r2SCAN+rVV10 gives the (010) surface of C10H18Cu2N4O10 (space group P-1) (ending in half a plane of H over O, 2 H, half a plane of H and NO) a calculated band gap energy at the crystal face of 1.75 eV. r2SCAN gives a (1 0 0)-oriented surface of PbFCl-type LaSF (LaSF termination above LaSF) a calculated band gap energy at the crystal face of 1.87 eV. r2SCAN+U predicts that a (0 1 0)-oriented surface of nickel gold fluoride NiAu2F8 (space group No. 14) (F termination above AuF2 (out of AuF3), F (out of AuF3) and Ni) has a calculated band gap energy at the crystal face of 1.67 eV. r2SCAN gives a (1 0 0)-oriented surface of gamma-BaP2O6 (O termination above O and Ba) a calculated band gap energy at the crystal face of 6.05 eV. r2SCAN+U predicts that the (001) surface of CuFeO(PO4) (space group Pnma) (ending in 2 O over Fe) has a calculated band gap energy at the crystal face of 1.00 eV. r2SCAN gives a (0001)-oriented surface of lanthanum magnesium zinc phosphide LaMg2ZnP3 (space group No. 194) (half a plane of ZnP termination above Mg) a calculated band gap energy at the crystal face of 0.80 eV. r2SCAN+rVV10 predicts that the (11-20) surface of Cd4Te3Se (space group R3m) (ending in Cd4Te3Se over Cd4Te3Se) has a calculated band gap energy at the crystal face of 0.78 eV. r2SCAN gives the (001) surface of BaNb2O6 (space group Pmma) (ending in half a plane of O over O) a calculated band gap energy at the crystal face of 2.34 eV. r2SCAN predicts that a (10-10)-oriented surface of BaB12H12 (space group No. 159) (H (out of BH2) termination above half a plane of H, BH (out of BH2) and BH) has a calculated band gap energy at the crystal face of 5.36 eV. r2SCAN+rVV10 predicts that a (2 0 -1)-oriented surface of cesium copper scandium telluride CsCu2Sc3Te6 (space group No. 12) (half a plane of Cs termination above Te) has a calculated band gap energy at the crystal face of 0.19 eV. r2SCAN+rVV10 predicts that a (0 0 1)-oriented surface of LaBiOSe2 (space group No. 129) (Se termination above Bi) has a calculated band gap energy at the crystal face of 0.61 eV. r2SCAN+rVV10 predicts that a (0 1 0)-oriented surface of rubidium silver uranium sulfide RbAgUS3 (space group No. 63) (Rb termination above 2 S) has a calculated band gap energy at the crystal face of 0.42 eV. r2SCAN gives a (1 0 0)-oriented surface of TlZnPO4 (space group No. 4) (Tl termination above O) a calculated band gap energy at the crystal face of 4.02 eV. r2SCAN predicts that a (1 0 -1)-oriented surface of BaPO3F (space group No. 14) (OF termination above F) has a calculated band gap energy at the crystal face of 5.81 eV. r2SCAN predicts that a (0001)-oriented surface of strontium magnesium phosphide SrMg2P2 (space group No. 164) (Mg termination above P) has a calculated band gap energy at the crystal face of 1.81 eV. r2SCAN+rVV10 predicts that a (0 1 0)-oriented surface of ramanite-(Rb) (RbB5O6(OH)4·2H2O) (H termination above H) has a calculated band gap energy at the crystal face of 6.01 eV. r2SCAN+U+rVV10 gives a (2 0 -1)-oriented surface of vanadium fluoride VF4 (space group No. 14) (F termination above F, F, V and F) a calculated band gap energy at the crystal face of 0.98 eV. r2SCAN gives the (100) surface of MgCd3O4 (space group P-43m) (ending in half a plane of Cd over 2 O) a calculated band gap energy at the crystal face of 0.86 eV. r2SCAN predicts that the (20-1) surface of monoclinic BaBiO3 (space group C2/m) (ending in half a plane of Bi over 2 O) has a calculated band gap energy at the crystal face of 0.29 eV. r2SCAN+U predicts that a (0 1 0)-oriented surface of MnSc2TeO8 (space group No. 65) (2 O termination above MnSc2TeO4) has a calculated band gap energy at the crystal face of 0.93 eV. r2SCAN+rVV10 gives a (0 0 1)-oriented surface of ZnIn2SeS3 (space group No. 10) (Se termination above S) a calculated band gap energy at the crystal face of 1.64 eV. r2SCAN+U gives a (1 1 0)-oriented surface of calcium manganese oxide Ca2MnO4 (space group No. 139) (half a plane of O termination above Ca2MnO2) a calculated band gap energy at the crystal face of 1.05 eV. r2SCAN+rVV10 gives a (1 1 0)-oriented surface of intermetallic K2AgBi (space group No. 63) (K termination above Bi) a calculated band gap energy at the crystal face of 1.04 eV. r2SCAN+U predicts that the (010) surface of MgCo2(PO4)2 (space group P21/c) (ending in CoO (out of CoO2) over PO, O (out of CoO2) and O) has a calculated band gap energy at the crystal face of 1.70 eV.